Computed values

| Crystal | System | Functional | Distance between Be and its 4 nearest Sb neighbours [Å] | Be–Sb bond-stretching force constant (4 nearest Sb neighbours) [eV/Å²] |
|---|---|---|---|---|
| cubic AlSb | beryllium at the aluminum position (Be<sub>Al</sub>), charge state -1 | DFT (PBEsol) | 2.48 | 3.6 |